Simulation summary

formula; symmetry; functional; G-modulus [GPa]; elastic modulus (E) [GPa]
LaRu3V2O14; C2; r²SCAN+U; 55; 139
Mn2PtGe; P4/mmm; DFT-r2SCAN; 54; 142